Calculated properties

MACE-MPA-0 (machine-learned potential) run on Ti5WPt4 (P4/mmm) finished: enthalpy of formation = -0.72 eV/atom
PBEsol run on La2Dy2Ge2O (I4/mmm) finished: enthalpy of formation = -1.47 eV/atom
PBEsol run on La2Co2PbGe3Si2 (Cm) finished: enthalpy of formation = -0.57 eV/atom
PBEsol run on Sc3RhRu2Ge3 (Amm2) finished: enthalpy of formation = -0.89 eV/atom